At the LDA level, a (100) slab of Ga3AlP3As (space group Pmm2) (t_film = 9.7 Å) (remark: doubtful: it includes the strain energy of another functional's geometry) shows a specific surface energy of 1.0 J/m².
At the r²SCAN level, Zr3MoRh2 (space group P4/mmm) shows a lattice parameter a of 3.318 Å and a c lattice constant of 9.782 Å.